Simulation summary

Formula & Symmetry & Functional & Remark & Result \\
\hline
Y$_{2}$HfTiO$_{7}$ & Cm & rSCAN & - & computed direct gap E$_{g}$,dir 4.771 eV \\
LuSi$_{2}$NbO$_{8}$ & I$\bar{4}$m2 & SevenNet-l3i5+D3(BJ) (machine-learned potential) & - & E$_{f}$ -2.96 eV atom⁻¹ \\
RbLaZr$_{2}$S$_{6}$ & P4/mmm & PBEsol & doubtful: the gap is so narrow that the bands may be crossed or inverted & computed energy band gap 0.13 eV \\
rutile-type BeF2 & P42/mnm & GW (G₀W₀@PBE) & - & computed energy band gap 13.24 eV \\